Simulation summary

formula & system & functional & remark & harmonic wavenumber [cm-1] \\
\hline
OH-terminated α-cristobalite SiO2(101) with 4.9 single Si-OH groups per nm² & band of the antisymmetric N-C stretch of CH3 bonded to N (mixed with the rock of CH3 bonded to N; the higher in wavenumber of 2 such; one mode per cell) at the reacting site after the step O-HfCl3* + Me2NNH2 → O-HfCl2(NHNMe2)* + HCl (earlier: HfCl4 binds at O-H and loses Cl as HCl), computational cell 1.6 nm² in area & GGA-PBEsol & such values missed their lab check in r2SCAN+rVV10; the product may have lower forms & 1193 \\